{"formula": "La4CNTeCl3", "sg": "R3m, No. 160", "case": "compare: mixture", "xc": "BEEF-vdW against the same mixture", "ΔE vs. competing-phase mixture (BEEF-vdW) [meV atom⁻¹]": 295}
{"formula": "MoAl3", "sg": "C2/m", "case": "compare: mixture", "xc": "BEEF-vdW against the same mixture", "ΔE vs. competing-phase mixture (BEEF-vdW) [meV atom⁻¹]": -6}
{"formula": "Ti5Be2B4", "sg": "Imm2", "case": "compare: mixture", "xc": "BEEF-vdW against the same mixture", "ΔE vs. competing-phase mixture (BEEF-vdW) [meV atom⁻¹]": 34}
{"formula": "lithium barium cadmium arsenide Li2BaCdAs2", "sg": "P3m1, No. 156", "case": "compare: mixture", "xc": "BEEF-vdW against the same mixture", "ΔE vs. competing-phase mixture (BEEF-vdW) [meV atom⁻¹]": -3}
{"formula": "magnesium beryllium oxide MgBe2O3", "sg": "Cmc2_1, No. 36", "case": "compare: mixture", "xc": "BEEF-vdW against the same mixture", "ΔE vs. competing-phase mixture (BEEF-vdW) [meV atom⁻¹]": 41}
{"formula": "titanium nickel phosphide Ti2NiP2", "sg": "Pmn2_1, No. 31", "case": "compare: mixture", "xc": "BEEF-vdW against the same mixture", "ΔE vs. competing-phase mixture (BEEF-vdW) [meV atom⁻¹]": 52}
{"formula": "titanium tungsten carbide TiWC2", "sg": "P6_3/mmc, No. 194", "case": "compare: mixture", "xc": "BEEF-vdW against the same mixture", "ΔE vs. competing-phase mixture (BEEF-vdW) [meV atom⁻¹]": -7}
{"formula": "W7Os3B2C6", "sg": "P-6m2, No. 187", "case": "compare: mixture", "xc": "BEEF-vdW against the same mixture", "ΔE vs. competing-phase mixture (BEEF-vdW) [meV atom⁻¹]": 10}
{"formula": "Ta3Tc3BP2", "sg": "P-62m, No. 189", "case": "compare: mixture", "xc": "BEEF-vdW against the same mixture", "ΔE vs. competing-phase mixture (BEEF-vdW) [meV atom⁻¹]": 22}
{"formula": "U5N4S", "sg": "R-3m, No. 166", "case": "compare: mixture", "xc": "BEEF-vdW against the same mixture", "ΔE vs. competing-phase mixture (BEEF-vdW) [meV atom⁻¹]": 44}
{"formula": "sodium palladium oxide Na2Pd2O3", "sg": "P-1, No. 2", "case": "compare: mixture", "xc": "BEEF-vdW against the same mixture", "ΔE vs. competing-phase mixture (BEEF-vdW) [meV atom⁻¹]": 37}
{"formula": "Suzuki phase Li6MgF8", "case": "compare: mixture", "xc": "BEEF-vdW against the same mixture", "ΔE vs. competing-phase mixture (BEEF-vdW) [meV atom⁻¹]": 35}
{"formula": "Li-Cu-Sn compound LiCu2Sn", "sg": "P6_3/mmc, No. 194", "case": "compare: mixture", "xc": "BEEF-vdW against the same mixture", "ΔE vs. competing-phase mixture (BEEF-vdW) [meV atom⁻¹]": 1}
{"formula": "YB2C2", "sg": "P4/mbm, No. 127", "case": "compare: mixture", "xc": "BEEF-vdW against the same mixture", "ΔE vs. competing-phase mixture (BEEF-vdW) [meV atom⁻¹]": -19}
{"formula": "NaRh2AsO6", "sg": "C2/m, No. 12", "case": "compare: mixture", "xc": "BEEF-vdW against the same mixture", "ΔE vs. competing-phase mixture (BEEF-vdW) [meV atom⁻¹]": -28}
{"formula": "Sc-Pt-In compound Sc2Pt2In", "sg": "P4/mbm, No. 127", "case": "compare: mixture", "xc": "BEEF-vdW against the same mixture", "ΔE vs. competing-phase mixture (BEEF-vdW) [meV atom⁻¹]": -18}
{"formula": "ScZr3Cl4", "sg": "R-3m", "case": "compare: mixture", "xc": "BEEF-vdW against the same mixture", "ΔE vs. competing-phase mixture (BEEF-vdW) [meV atom⁻¹]": 64}
{"formula": "gallium hafnium oxide Ga2HfO4", "sg": "P2/m, No. 10", "case": "compare: mixture", "xc": "BEEF-vdW against the same mixture", "ΔE vs. competing-phase mixture (BEEF-vdW) [meV atom⁻¹]": -7}
{"formula": "zinc beryllium molybdenum nitride ZnBe2MoN4", "sg": "I-4, No. 82", "case": "compare: mixture", "xc": "BEEF-vdW against the same mixture", "ΔE vs. competing-phase mixture (BEEF-vdW) [meV atom⁻¹]": 61}
{"formula": "Sc2Co", "sg": "I4/mcm", "case": "compare: mixture", "xc": "BEEF-vdW against the same mixture", "ΔE vs. competing-phase mixture (BEEF-vdW) [meV atom⁻¹]": 5}
{"formula": "MnSiB", "sg": "Pnma, No. 62", "case": "compare: mixture", "xc": "BEEF-vdW against the same mixture", "ΔE vs. competing-phase mixture (BEEF-vdW) [meV atom⁻¹]": 49}
{"formula": "Zr2CAs", "sg": "P6_3/mmc, No. 194", "case": "compare: mixture", "xc": "BEEF-vdW against the same mixture", "ΔE vs. competing-phase mixture (BEEF-vdW) [meV atom⁻¹]": 17}
{"formula": "sodium lithium lutetium oxide NaLiLu2O4", "sg": "R3m, No. 160", "case": "compare: mixture", "xc": "BEEF-vdW against the same mixture", "ΔE vs. competing-phase mixture (BEEF-vdW) [meV atom⁻¹]": 37}